Computed values

Crystal & Symmetry & Case & Functional & Remark & a$_{iso}$(¹¹⁹Sn) [MHz] & Anisotropic part (A∥ − a)/2 of the ¹¹⁹Sn hyperfine interaction [MHz] \\
\hline
rutile stannic oxide & #136 & complex formed by substitutional Al on the Sn site and substitutional Al on the Sn site (Al$_{Sn}$–Al$_{Sn}$), charge -1, spin 1/2, about Cs symmetry, nucleus: Sn with 6 O at 2.04 to 2.21 Å, 2.21 Å from the atom with the most spin & HSE06 & the isotropic part lacks core polarization & 138 & 7.80 \\